Simulation summary

crystal; symmetry; case; theory; remark; result
Ti2AlC; P63/mmc; Al migration by the vacancy mechanism, self-diffusion; PBEsol on r2SCAN geometries; "not checked against measurements; activation energies built on it missed their lab check"; barrier to migration parallel to the (001) plane 0.85 eV
bixbyite diindium trioxide; #206; diffusion of the Si(In)-Vac(In) complex, path: the lowest for long-range travel, charge -2; PBEsol; not checked against measurements; migration energy ΔEm 1.87 eV